Computed values

* PtIn5 (C2/m): MS-B86bl density of states within about 0.4 eV of the Fermi energy 0.239 states/eV per atom
* HfWSi (Pnma), gold-on-hafnium substitution, sublattice concentration 1/8: SevenNet-l3i5 (machine-learned potential) energy of substitution 2.63 eV